Calculated properties

When Mg on Si's site next to interstitial Li in α-quartz SiO2 [P3221] (net spin 1 μB at charge +2 and 2 μB at charge +1, in a metastable form at charge +1) is calculated with HISS (remark: it has rearranged away from the named sites; the same atoms are lower as another defect; a lower electronic state was found; one vibration describes it poorly; from an extrapolated curve; such barriers missed their lab check, and real ones can be far lower), the classical barrier to electron trapping by the defect in charge state +2, from configuration-coordinate curves is 0.35 eV. When an aluminum–lithium defect pair (AlGa–LiGa) in wurtzite GaN [No. 186] (N↑ − N↓ equivalent to 1 μB at q = -1 and 0 μB at q = -2) is calculated with HISS (remark: from an extrapolated curve; such barriers missed their lab check, and real ones can be far lower), the Eb,p (classical, CC diagram, q = -2 before capture) is 0.23 eV. When phosphorus at the oxygen position (PO) in β-Ga2O3 (4-fold Ga-coordinated O site, mean distance 2.01 Å, total magnetic moment 0 μB for q = +5 and 1 μB for q = +4) is calculated with DD-r²SCAN (remark: it has rearranged away from the named sites; the same atoms are lower as another defect; one charge is never the lowest (negative U); an unsure charge correction; the carrier changes its orbital on the way; the host also self-traps holes; such barriers missed their lab check, and real ones can be far lower), the Eb,p (classical, CC diagram, q = +4 before capture) is 0.32 eV. When hydrogen in an interstitial position (H_i) in theta-Al2O3 [No. 12] (N↑ − N↓ equivalent to 0 μB at q = +1 and 1 μB at q = 0) is calculated with HSE (remark: one charge is never the lowest (negative U); from an extrapolated curve; such barriers missed their lab check, and real ones can be far lower), the classical barrier to electron trapping by the defect in charge state +1, from configuration-coordinate curves is 0.37 eV, the Marcus-theory energy barrier to electron capture, initial charge +1 is 0.39 eV and the nonradiative hole capture barrier in the Marcus approximation, charge state 0 before capture is 0.26 eV. We ran HISS on a carbon–iron defect pair (C_Si–Fe_i) in diamond cubic Si [No. 227] (total magnetic moment 3 μB for q = +1 and 2 μB for q = 0, metastable configuration at q = +1) (remark: the pair isn't bound at some charges; from an extrapolated curve; such barriers missed their lab check, and real ones can be far lower) and found that its Eb,p (classical, CC diagram, q = 0 before capture) is 2.13 eV. We ran r²SCAN on Ge on Si's site next to Hf on Si's site in beta-Si3N4 [P63/m] (net spin 0 μB at charge 0 and 1 μB at charge -1) (remark: one charge is never the lowest (negative U); the pair isn't bound at some charges; such barriers missed their lab check, and real ones can be far lower) and found that its classical barrier to electron trapping by the defect in charge state 0, from configuration-coordinate curves is 0.00 eV, its Marcus-theory energy barrier to electron capture, initial charge 0 is 0.00 eV, its Eb,p (classical, CC diagram, q = -1 before capture) is 1.93 eV and its nonradiative hole capture barrier in the Marcus approximation, charge state -1 before capture is 2.32 eV. When a carbon–hydrogen defect pair (C_O–H_i) in bixbyite In2O3 (N↑ − N↓ equivalent to 1 μB at q = 0 and 0 μB at q = -1) is calculated with DD-r²SCAN (remark: one charge is never the lowest (negative U); the carrier changes its orbital on the way; such barriers missed their lab check, and real ones can be far lower), the classical barrier to electron trapping by the defect in charge state 0, from configuration-coordinate curves is 0.05 eV and the Marcus-theory energy barrier to electron capture, initial charge 0 is 0.02 eV. When a phosphorus–vacancy defect pair (PSi–VC) in 4H-SiC (kk configuration on the C and Si sublattices, M = 0 μ_B (q = +1) and 1 μ_B (q = 0), metastable structure at q = +1) is calculated with DD-r²SCAN (remark: the carrier changes its orbital on the way; from an extrapolated curve; such barriers missed their lab check, and real ones can be far lower), the classical barrier to electron trapping by the defect in charge state +1, from configuration-coordinate curves is 0.28 eV. When Ru on Ti's site in tetragonal SrTiO3 [I4/mcm] (net spin 2 μB at charge +2 and 3 μB at charge +1) is calculated with HSE (remark: the carrier changes its orbital on the way; depends on the cell's size; may include a distortion of the host itself; from an extrapolated curve; such barriers missed their lab check, and real ones can be far lower), the Eb,p (classical, CC diagram, q = +1 before capture) is 0.04 eV. When a vacancy–hydrogen defect pair (V_Hf–H_i) in monoclinic HfO2 (total magnetic moment 0 μB for q = -1 and 1 μB for q = -2, metastable configuration at q = -2) is calculated with DD-r²SCAN (remark: one charge is never the lowest (negative U); the carrier changes its orbital on the way; one vibration describes it poorly; from an extrapolated curve; such barriers missed their lab check, and real ones can be far lower), the classical barrier to electron trapping by the defect in charge state -1, from configuration-coordinate curves is 0.01 eV and the Marcus-theory energy barrier to electron capture, initial charge -1 is 0.02 eV. When technetium at the zirconium position (TcZr) in monoclinic ZrO2 (total magnetic moment 2 μB for q = -3 and 1 μB for q = -4, metastable configuration at q = -3) is calculated with HSE (remark: one charge is never the lowest (negative U); the carrier changes its orbital on the way; one vibration describes it poorly; from an extrapolated curve; such barriers missed their lab check, and real ones can be far lower), the classical barrier to electron trapping by the defect in charge state -3, from configuration-coordinate curves is 0.47 eV. We ran HISS on palladium at the gallium position (PdGa) in zincblende GaAs (N↑ − N↓ equivalent to 2 μB at q = -1 and 1 μB at q = -2) (remark: the spin is unsure; from an extrapolated curve; such barriers missed their lab check, and real ones can be far lower) and found that its classical barrier to electron trapping by the defect in charge state -1, from configuration-coordinate curves is 0.20 eV and its Eb,p (classical, CC diagram, q = -2 before capture) is 1.98 eV. When an aluminum interstitial (Al_i) in w-AlN (total magnetic moment 0 μB for q = +3 and 1 μB for q = +2, metastable configuration at q = +2) is calculated with r²SCAN (remark: one charge is never the lowest (negative U); one vibration describes it poorly; from an extrapolated curve; such barriers missed their lab check, and real ones can be far lower), the classical barrier to electron trapping by the defect in charge state +3, from configuration-coordinate curves is 0.06 eV, the Marcus-theory energy barrier to electron capture, initial charge +3 is 0.01 eV and the nonradiative hole capture barrier in the Marcus approximation, charge state +2 before capture is 0.41 eV.